crystal	space group	case	functional	remark	result
Ni2Si	Pnma	Co2Si-type structure, axes b < a < c, in tension along [001], other stresses relaxed	DFT (r2SCAN)	-	lateral strain in the [100] direction at 15% elongation -4.0 %; lateral strain in the [100] direction at 17.5% elongation -4.1 %; lateral strain in the [100] direction at 18.3% elongation -4.2 %; lateral strain in the [100] direction at 18.8% elongation -4.0 %; lateral strain in the [100] direction at 19.1% elongation -3.8 %
reaction ZrBr4* + Si* → ZrBr3* + SiBr* on Si-terminated ZrSi2(021) (axes c < a < b)	-	-	r²SCAN+rVV10//rev-vdW-DF2	the same calculation in rev-vdW-DF2 missed its lab check; the saddle has no imaginary mode on a rigid slab	Ea relative to separately adsorbed reactants 0.35 eV
Pb/1T-HfS2 monolayer with one upper-face S monovacancy (one Pb atom, no substrate)	-	-	rev-vdW-DF2 on r²SCAN+rVV10 geometries	not checked against measurements	ΔE‡ for downward passage through the sheet, relative to the landing site on the upper face 4.44 eV; ΔE‡ for upward passage through the sheet, relative to the landing site on the lower face 3.22 eV
reaction HI* → H* + I* on Al/Sc-terminated Al3Sc(111) precovered with 6.0 I per nm²	-	1.16 nm² cell	optB88-vdW//rev-vdW-DF2	the same calculation in rev-vdW-DF2 missed its lab check on clean surfaces' barriers; it binds differently on the clean surface; the clean surface's value is doubtful	ETS(covered) − ETS(clean), both relative to the gas phase 0.39 eV
α-cristobalite SiO2(101) with a single-silanol density of 4.9 nm⁻²	-	band of the O-H stretch of hydrogen-bonded OH bonded to Si (one mode per cell) at the reacting site after the step B-O-H* + Hf(NMe2)4 → B-O-Hf(NMe2)3* + HNMe2 (earlier: BCl3 binds at O-H and loses Cl as HCl, then H2O replaces the grafted group's Cl with OH, releasing HCl (twice)), 1.6 nm² cell	r²SCAN+rVV10	the product may have lower forms	mean internuclear distance r of the bonds taking part in the stretch 0.980 Å; Cartesian interatomic force constant along the bond 39.6 eV/Å²; H-bond length d(H···O) 1.68 Å
Ge	-	P–C complex (P_Ge–C_Ge), net spin 1 μB at charge 0 and 0 μB at charge -1	DD-r²SCAN + one-dimensional multiphonon theory with HSE06 coupling	the pair isn't bound at some charges; from an extrapolated curve; other routes probably dominate; such values missed their lab check badly, and real capture can be far faster	σp(T = 300 K) for direct multiphonon capture of a hole at a defect of charge -1 1.3e-18 cm²
loss of one F atom from adsorbed MoF5 to the Mo(110) surface, leaving MoF4* and F*, at a NH precoverage of 10.7 per nm²	-	1.12 nm² cell	harmonic transition-state theory on r²SCAN+rVV10//rev-vdW-DF2	the same calculation in rev-vdW-DF2 missed its lab check on clean surfaces' barriers; the layer rearranges into a higher form than its reference, and a lower one may exist; an adsorbed state may be short-lived; it may split as it lands; the barrier may be too high, as the path starts above the reactants' lowest state; the saddle has no imaginary mode on a rigid slab; may be too fast, as any rise to the separated fragments isn't counted	log10 of the forward rate coefficient in s⁻¹ at 200 °C 7.9; log10 of the forward rate coefficient in s⁻¹ at 300 °C 8.8; log10 of the forward rate coefficient in s⁻¹ at 400 °C 9.5
gaseous Mg(NEtMe)(OH)	-	name: (ethylmethylamido)(hydroxo)magnesium	binary-encounter-Bethe (BEB) theory on G0W0 levels//ωB97X-D3(BJ)	not checked against measurements	rate coefficient for ionization by electron impact (Maxwell–Boltzmann distribution, k_BT_e = 2 eV) 7.2e-16 m³/s; rate coefficient for ionization by electron impact (Maxwell–Boltzmann distribution, k_BT_e = 3 eV) 4.5e-15 m³/s; rate coefficient for ionization by electron impact (Maxwell–Boltzmann distribution, k_BT_e = 5 eV) 2.5e-14 m³/s; rate coefficient for ionization by electron impact (Maxwell–Boltzmann distribution, k_BT_e = 10 eV) 1.2e-13 m³/s
underdense amorphous InGaZnO4 of density 5.24 g/cm³	-	O atom (of a hydroxyl; neighbours In at 2.20 Å (which has 6 O), In at 2.22 Å (6 O), In at 2.22 Å (6 O); H at 0.982 Å; 0.98 Å from the defect) at interstitial H (charge +1; as a hydroxyl; nearest metals Zn at 2.4 Å, Zn at 2.4 Å, In at 2.7 Å, In at 2.7 Å and In at 2.7 Å)	LAK with a full core hole on r²SCAN geometries	such values missed their lab check; a learned potential made the glass	O K-edge onset energy relative to that of the same atom in the defect-free cell 2.36 eV; O K-edge XAS spectral centroid relative to that of the same atom in the absence of the defect 1.45 eV
β-Ga2O3	C2/m	Sb on Ga's site, charge +1, spin 1/2, on the Ga site with 6 O at a mean 2.00 Å, about Cs symmetry	DD-PBE0 on HSE06 geometries	this charge is never the stable one	total net spin on gallium atoms 0.06 electrons; total net spin on oxygen atoms 0.66 electrons; total net spin on antimony atoms 0.28 electrons
HfF3–OHf(OH)3 + H3O⁺(aq) (Hf–O acid hydrolysis, HfO2 cluster model)	-	3 further explicit waters, etchant at 1 mol/L, hydrolysis	ωB97M-V/C-PCM//B3LYP-D4	this method missed its lab check; the metal has fewer neighbors than in many solids, so may react far more easily than its film; the metal may hold too few waters; ωB97M-V's barriers on metals are below measured ones; forms with a further bridge, which can be much lower, were left out	ΔG‡(25 °C, largest rise from reactants or any earlier minimum) 78.9 kJ/mol; log10(k_Eyring/s⁻¹) per bond at 25 °C with 1 mol/L etchant -1.0
HF2⁻ (aq) cleavage of Si-H at an edge SiH-H group of a 10-atom, H-passivated silicon cage representing a (100) surface	-	3 further explicit waters, etchant at 1 mol/L, associative path	LC-ωPBE-D3(BJ)/SMD//B3LYP-D4	this method missed its lab check	ΔG‡(25 °C, largest rise from reactants or any earlier minimum) 86.7 kJ/mol; log10(k_Eyring/s⁻¹) per bond at 25 °C with 1 mol/L etchant -2.4